Relaxed structures from a DFT study of the C vacancy at the Lomer edge dislocation in C (Fd-3m)

They can include metastable forms and reference structures, such as a clean host or a free molecule. Learned potentials proposed many of the starting structures, and made any amorphous part.

The defect in the dipole's cell (C559, charge -3, net moment 1 μB), relaxed in r2SCAN:
559
Lattice="12.608 -12.6352 -1.2587 12.6073 12.6352 1.2585 0 0 10.0687" pbc="T T T"
C 12.618 -11.266 0
C 13.987 -10.376 0
C 11.483 -10.323 0.006
C 12.913 -7.661 0
C 15.449 -7.686 0
C 7.975 -7.572 -0.001
C 10.437 -7.631 0
C 11.687 -6.756 0
C 14.192 -6.766 0
C 16.752 -6.782 0
C 6.722 -6.738 0
C 9.223 -6.743 0
C 5.481 -4.232 0
C 7.962 -4.232 0
C 10.397 -4.131 0
C 12.865 -4.066 0
C 15.417 -4.025 -0.003
C 18.04 -3.98 0
C 20.619 -3.98 0
C 6.722 -3.434 0
C 4.311 -3.305 0
C 9.133 -3.305 0
C 11.554 -3.188 -0.001
C 14.059 -3.141 -0.002
C 16.652 -3.078 -0.009
C 22.007 -3.079 -0.009
C 5.923 -0.848 0
C 7.52 -0.848 0
C 0.993 -0.465 -0.001
C 3.5 -0.543 0
C 9.943 -0.543 0
C 12.451 -0.465 -0.001
C 14.982 -0.409 -0.001
C 23.677 -0.409 -0.001
C 19.33 -3.128 0.055
C 16.584 -2.183 1.248
C 22.075 -2.184 1.248
C 19.33 -2.122 1.203
C 17.77 -1.199 1.231
C 20.889 -1.199 1.231
C 18.238 1.661 1.249
C 20.42 1.661 1.249
C 12.471 -12.155 1.258
C 14.07 -9.481 1.259
C 11.569 -9.436 1.26
C 12.872 -8.557 1.26
C 15.414 -8.599 1.259
C 10.401 -8.502 1.259
C 6.722 -5.902 1.258
C 9.222 -5.895 1.258
C 11.687 -5.873 1.258
C 14.192 -5.858 1.258
C 16.751 -5.859 1.263
C 19.329 -5.854 1.26
C 5.469 -5.068 1.258
C 7.974 -5.068 1.258
C 10.434 -5.002 1.258
C 12.907 -4.964 1.258
C 15.446 -4.942 1.257
C 18.023 -4.919 1.26
C 6.722 -2.625 1.258
C 4.377 -2.438 1.258
C 9.066 -2.438 1.258
C 11.465 -2.295 1.258
C 13.976 -2.247 1.257
C 5.636 -1.675 1.258
C 7.807 -1.675 1.258
C 3.317 -1.432 1.258
C 10.127 -1.432 1.258
C 12.599 -1.355 1.258
C 15.132 -1.3 1.255
C 23.527 -1.3 1.255
C 5.17 1.191 1.258
C 8.273 1.19 1.258
C 2.539 1.314 1.258
C 10.904 1.314 1.258
C 13.434 1.369 1.259
C 15.896 1.45 1.257
C 22.763 1.45 1.257
C 6.721 2.075 1.258
C 3.978 2.186 1.258
C 9.465 2.186 1.258
C 12.064 2.26 1.259
C 14.568 2.312 1.264
C 16.978 2.436 1.257
C 21.681 2.436 1.257
C 19.329 2.612 1.253
C 5.427 4.904 1.259
C 8.015 4.904 1.259
C 10.602 4.949 1.258
C 13.138 4.974 1.259
C 15.614 5.004 1.258
C 18.076 5.063 1.258
C 6.721 5.843 1.258
C 9.299 5.853 1.259
C 11.859 5.869 1.258
C 14.363 5.879 1.258
C 16.828 5.893 1.258
C 15.654 8.504 1.258
C 10.634 8.61 1.256
C 13.186 8.569 1.258
C 14.496 9.447 1.258
C 11.992 9.494 1.257
C 12.611 -11.27 2.516
C 13.983 -10.377 2.517
C 11.475 -10.331 2.517
C 12.914 -7.661 2.517
C 15.447 -7.688 2.518
C 7.974 -7.573 2.517
C 10.437 -7.632 2.517
C 11.687 -6.757 2.517
C 14.191 -6.766 2.517
C 16.748 -6.784 2.518
C 6.722 -6.739 2.517
C 9.222 -6.743 2.517
C 5.481 -4.232 2.517
C 7.962 -4.232 2.517
C 10.398 -4.132 2.517
C 12.866 -4.067 2.516
C 15.413 -4.029 2.515
C 18.016 -3.976 2.514
C 20.643 -3.976 2.514
C 6.722 -3.434 2.517
C 4.31 -3.305 2.517
C 9.133 -3.304 2.517
C 11.556 -3.189 2.517
C 14.062 -3.144 2.516
C 16.648 -3.086 2.513
C 22.011 -3.086 2.513
C 19.329 -3 2.51
C 5.922 -0.848 2.517
C 7.521 -0.848 2.517
C 0.984 -0.469 2.517
C 3.496 -0.545 2.517
C 9.947 -0.545 2.517
C 12.459 -0.469 2.517
C 14.994 -0.421 2.514
C 23.664 -0.421 2.514
C 17.609 -0.323 2.504
C 21.05 -0.322 2.504
C 5.001 0.312 2.517
C 8.442 0.313 2.517
C 2.396 0.428 2.517
C 11.047 0.428 2.517
C 13.58 0.48 2.516
C 16.092 0.553 2.513
C 22.567 0.554 2.513
C 18.527 0.84 2.511
C 20.131 0.839 2.511
C 6.721 2.999 2.517
C 4.044 3.091 2.517
C 9.399 3.091 2.517
C 11.981 3.154 2.517
C 14.482 3.199 2.519
C 16.915 3.301 2.516
C 21.743 3.301 2.516
C 19.329 3.423 2.514
C 5.409 3.972 2.517
C 8.034 3.972 2.517
C 10.637 4.036 2.517
C 13.179 4.078 2.519
C 15.65 4.133 2.517
C 18.089 4.226 2.516
C 20.57 4.226 2.516
C 16.828 6.74 2.517
C 9.3 6.777 2.522
C 11.859 6.777 2.516
C 14.364 6.762 2.517
C 15.617 7.633 2.517
C 8.028 7.716 2.518
C 10.605 7.693 2.516
C 13.143 7.671 2.516
C 14.586 10.34 2.517
C 12.075 10.388 2.515
C 13.452 11.28 2.516
C 12.471 -12.156 3.775
C 14.069 -9.482 3.775
C 11.568 -9.436 3.773
C 12.871 -8.557 3.773
C 15.412 -8.601 3.775
C 10.401 -8.502 3.775
C 6.722 -5.902 3.775
C 9.222 -5.895 3.775
C 11.687 -5.873 3.775
C 14.192 -5.859 3.775
C 16.752 -5.854 3.775
C 19.329 -5.848 3.775
C 5.469 -5.068 3.775
C 7.975 -5.068 3.775
C 10.434 -5.002 3.775
C 12.908 -4.964 3.775
C 15.445 -4.942 3.775
C 18.032 -4.904 3.775
C 6.722 -2.625 3.775
C 4.376 -2.438 3.775
C 9.067 -2.438 3.775
C 11.466 -2.296 3.775
C 13.978 -2.25 3.775
C 16.583 -2.185 3.775
C 22.076 -2.185 3.775
C 19.33 -2.082 3.775
C 5.636 -1.675 3.775
C 7.807 -1.675 3.775
C 3.315 -1.433 3.775
C 10.128 -1.433 3.775
C 12.601 -1.357 3.775
C 15.137 -1.304 3.775
C 23.522 -1.304 3.775
C 17.774 -1.191 3.775
C 20.885 -1.191 3.775
C 5.169 1.19 3.775
C 8.274 1.19 3.775
C 2.536 1.312 3.775
C 10.907 1.312 3.775
C 13.44 1.365 3.775
C 15.915 1.435 3.775
C 22.744 1.436 3.775
C 18.242 1.665 3.775
C 20.417 1.665 3.775
C 6.721 2.075 3.775
C 3.977 2.186 3.775
C 9.466 2.186 3.775
C 12.068 2.258 3.775
C 14.576 2.305 3.775
C 16.982 2.435 3.775
C 21.677 2.434 3.775
C 19.329 2.615 3.775
C 5.426 4.904 3.776
C 8.016 4.904 3.776
C 10.604 4.947 3.777
C 13.138 4.974 3.775
C 15.614 5.004 3.775
C 18.077 5.062 3.775
C 6.721 5.846 3.776
C 9.302 5.851 3.777
C 11.859 5.869 3.775
C 14.364 5.879 3.775
C 16.829 5.892 3.775
C 15.653 8.504 3.775
C 10.638 8.606 3.774
C 13.185 8.568 3.775
C 14.494 9.447 3.775
C 11.988 9.492 3.774
C 12.617 -11.266 5.033
C 13.986 -10.376 5.033
C 11.482 -10.323 5.027
C 12.913 -7.662 5.033
C 15.447 -7.688 5.032
C 7.975 -7.572 5.034
C 10.437 -7.632 5.034
C 11.687 -6.757 5.034
C 14.191 -6.767 5.033
C 16.748 -6.784 5.032
C 6.722 -6.738 5.034
C 9.223 -6.743 5.034
C 5.481 -4.232 5.034
C 7.962 -4.232 5.034
C 10.398 -4.132 5.034
C 12.866 -4.067 5.034
C 15.413 -4.029 5.035
C 18.016 -3.976 5.036
C 20.643 -3.976 5.036
C 6.722 -3.434 5.034
C 4.31 -3.305 5.034
C 9.133 -3.305 5.034
C 11.556 -3.189 5.034
C 14.062 -3.144 5.035
C 16.648 -3.086 5.037
C 22.011 -3.086 5.037
C 19.33 -3 5.04
C 5.922 -0.848 5.034
C 7.521 -0.848 5.034
C 0.984 -0.469 5.034
C 3.496 -0.545 5.034
C 9.947 -0.545 5.034
C 12.459 -0.47 5.034
C 14.995 -0.422 5.036
C 23.664 -0.421 5.036
C 17.609 -0.323 5.047
C 21.05 -0.322 5.047
C 5.001 0.312 5.034
C 8.442 0.312 5.034
C 2.395 0.428 5.034
C 11.048 0.428 5.034
C 13.58 0.48 5.034
C 16.092 0.553 5.037
C 22.567 0.553 5.037
C 18.527 0.84 5.039
C 20.131 0.839 5.039
C 6.721 2.999 5.034
C 4.043 3.09 5.034
C 9.399 3.09 5.034
C 11.981 3.153 5.033
C 14.483 3.199 5.032
C 16.915 3.301 5.035
C 21.743 3.301 5.035
C 19.329 3.423 5.036
C 5.409 3.971 5.034
C 8.034 3.971 5.034
C 10.639 4.034 5.033
C 13.18 4.078 5.032
C 15.65 4.133 5.033
C 18.089 4.226 5.034
C 20.57 4.226 5.034
C 16.828 6.74 5.034
C 9.299 6.782 5.034
C 11.859 6.777 5.034
C 14.364 6.762 5.034
C 15.616 7.633 5.034
C 8.019 7.731 5.034
C 10.606 7.693 5.034
C 13.143 7.671 5.034
C 14.584 10.34 5.034
C 12.073 10.385 5.034
C 13.449 11.279 5.034
C 12.484 -12.152 6.292
C 14.072 -9.481 6.292
C 11.57 -9.434 6.292
C 12.872 -8.557 6.291
C 15.415 -8.599 6.292
C 10.402 -8.501 6.292
C 6.722 -5.902 6.292
C 9.223 -5.895 6.292
C 11.687 -5.873 6.292
C 14.192 -5.858 6.293
C 16.751 -5.859 6.288
C 19.329 -5.854 6.29
C 5.469 -5.068 6.292
C 7.975 -5.068 6.292
C 10.434 -5.003 6.292
C 12.907 -4.964 6.293
C 15.445 -4.942 6.293
C 18.023 -4.919 6.291
C 6.722 -2.625 6.292
C 4.377 -2.438 6.292
C 9.066 -2.438 6.292
C 11.465 -2.295 6.292
C 13.976 -2.247 6.294
C 16.584 -2.183 6.302
C 22.075 -2.184 6.302
C 19.33 -2.122 6.348
C 5.636 -1.675 6.292
C 7.807 -1.675 6.292
C 3.317 -1.432 6.292
C 10.127 -1.432 6.292
C 12.599 -1.355 6.293
C 15.132 -1.3 6.296
C 23.527 -1.3 6.296
C 17.77 -1.199 6.319
C 20.889 -1.199 6.319
C 5.17 1.19 6.292
C 8.273 1.19 6.292
C 2.539 1.313 6.292
C 10.904 1.313 6.292
C 13.434 1.369 6.292
C 15.896 1.45 6.293
C 22.763 1.45 6.293
C 18.239 1.661 6.301
C 20.42 1.661 6.301
C 6.721 2.075 6.292
C 3.978 2.186 6.292
C 9.465 2.186 6.292
C 12.064 2.259 6.291
C 14.569 2.312 6.286
C 16.978 2.435 6.294
C 21.681 2.435 6.294
C 19.329 2.612 6.297
C 5.426 4.904 6.291
C 8.016 4.904 6.291
C 10.604 4.947 6.291
C 13.138 4.974 6.292
C 15.614 5.004 6.292
C 18.076 5.063 6.292
C 6.721 5.846 6.292
C 9.303 5.851 6.291
C 11.86 5.868 6.292
C 14.364 5.878 6.292
C 16.828 5.892 6.292
C 15.653 8.504 6.292
C 10.638 8.606 6.294
C 13.185 8.568 6.293
C 14.494 9.447 6.292
C 11.988 9.491 6.293
C 19.33 -3.128 7.496
C 16.054 0.588 7.537
C 22.604 0.588 7.537
C 13.178 4.078 7.55
C 9.3 6.776 7.546
C 8.028 7.716 7.549
C 12.62 -11.265 7.551
C 13.99 -10.374 7.551
C 11.485 -10.321 7.551
C 12.913 -7.661 7.551
C 15.449 -7.686 7.551
C 7.975 -7.572 7.551
C 10.437 -7.631 7.551
C 11.688 -6.756 7.551
C 14.192 -6.766 7.551
C 16.752 -6.782 7.55
C 6.722 -6.738 7.551
C 9.223 -6.742 7.551
C 5.481 -4.232 7.551
C 7.962 -4.232 7.551
C 10.397 -4.132 7.551
C 12.865 -4.066 7.551
C 15.417 -4.025 7.553
C 18.04 -3.98 7.55
C 20.62 -3.98 7.55
C 6.722 -3.434 7.551
C 4.311 -3.305 7.551
C 9.133 -3.305 7.551
C 11.554 -3.188 7.551
C 14.059 -3.141 7.553
C 16.652 -3.079 7.559
C 22.007 -3.079 7.559
C 5.923 -0.848 7.551
C 7.52 -0.848 7.551
C 0.993 -0.465 7.551
C 3.5 -0.543 7.551
C 9.943 -0.543 7.551
C 12.451 -0.465 7.551
C 14.982 -0.409 7.551
C 23.677 -0.409 7.551
C 17.608 -0.34 7.586
C 21.052 -0.339 7.586
C 5.003 0.313 7.551
C 8.44 0.313 7.551
C 2.401 0.429 7.551
C 11.042 0.429 7.551
C 13.567 0.484 7.55
C 18.524 0.829 7.561
C 20.134 0.829 7.56
C 6.721 2.999 7.551
C 4.045 3.091 7.551
C 9.398 3.091 7.551
C 11.979 3.155 7.551
C 14.481 3.201 7.55
C 16.914 3.303 7.552
C 21.744 3.303 7.552
C 19.329 3.426 7.552
C 5.409 3.972 7.551
C 8.033 3.972 7.551
C 10.636 4.036 7.55
C 15.649 4.134 7.551
C 18.088 4.227 7.551
C 20.57 4.227 7.551
C 16.828 6.74 7.551
C 11.859 6.777 7.551
C 14.364 6.762 7.551
C 15.616 7.633 7.551
C 10.605 7.693 7.552
C 13.143 7.671 7.551
C 14.586 10.34 7.551
C 12.075 10.388 7.552
C 13.452 11.28 7.551
C 12.484 -12.151 8.81
C 14.072 -9.48 8.81
C 11.57 -9.434 8.81
C 12.873 -8.557 8.811
C 15.415 -8.598 8.81
C 10.402 -8.501 8.81
C 6.722 -5.902 8.81
C 9.223 -5.895 8.81
C 11.687 -5.873 8.81
C 14.193 -5.857 8.81
C 16.757 -5.852 8.81
C 19.33 -5.853 8.81
C 5.469 -5.068 8.81
C 7.975 -5.068 8.81
C 10.434 -5.002 8.81
C 12.908 -4.963 8.81
C 15.448 -4.94 8.81
C 18.036 -4.914 8.81
C 6.722 -2.625 8.81
C 4.379 -2.438 8.81
C 9.065 -2.438 8.81
C 11.458 -2.293 8.81
C 13.957 -2.24 8.809
C 16.566 -2.155 8.809
C 22.094 -2.155 8.809
C 5.637 -1.675 8.81
C 7.806 -1.675 8.81
C 3.32 -1.432 8.81
C 10.123 -1.432 8.81
C 12.588 -1.354 8.81
C 15.101 -1.298 8.809
C 23.558 -1.299 8.81
C 17.608 -1.115 8.809
C 21.051 -1.115 8.809
C 5.171 1.191 8.81
C 8.272 1.191 8.81
C 2.541 1.315 8.81
C 10.902 1.315 8.81
C 13.431 1.371 8.81
C 15.895 1.451 8.809
C 22.763 1.451 8.809
C 18.239 1.664 8.809
C 20.42 1.664 8.81
C 6.721 2.075 8.81
C 3.98 2.187 8.81
C 9.463 2.187 8.81
C 12.061 2.261 8.81
C 14.566 2.314 8.809
C 16.977 2.436 8.809
C 21.681 2.436 8.809
C 19.329 2.615 8.809
C 5.428 4.904 8.809
C 8.015 4.904 8.809
C 10.602 4.949 8.809
C 13.137 4.974 8.81
C 15.614 5.004 8.81
C 18.076 5.063 8.809
C 6.721 5.843 8.809
C 9.299 5.853 8.809
C 11.859 5.869 8.81
C 14.363 5.879 8.81
C 16.828 5.893 8.81
C 15.654 8.504 8.809
C 10.634 8.61 8.812
C 13.186 8.569 8.809
C 14.496 9.447 8.81
C 11.992 9.494 8.811
C 17.608 -0.34 10.032
C 21.051 -0.34 10.033
C 5.003 0.313 10.068
C 8.44 0.313 10.068
C 2.401 0.43 10.068
C 11.042 0.43 10.068
C 13.567 0.484 10.069
C 16.054 0.588 10.082
C 22.604 0.588 10.082
C 18.524 0.829 10.058
C 20.134 0.829 10.058
C 6.721 2.999 10.068
C 4.045 3.091 10.068
C 9.398 3.091 10.068
C 11.979 3.155 10.068
C 14.481 3.201 10.069
C 16.914 3.303 10.067
C 21.744 3.303 10.067
C 19.329 3.426 10.067
C 5.409 3.972 10.068
C 8.033 3.972 10.068
C 10.636 4.037 10.069
C 13.178 4.079 10.069
C 15.649 4.134 10.068
C 18.088 4.227 10.068
C 20.57 4.227 10.068
C 16.828 6.74 10.068
C 9.294 6.783 10.068
C 11.857 6.778 10.068
C 14.364 6.762 10.068
C 15.616 7.633 10.068
C 8.015 7.721 10.068
C 10.603 7.695 10.068
C 13.143 7.672 10.068
C 14.592 10.342 10.068
C 12.093 10.395 10.068
C 13.463 11.281 10.068
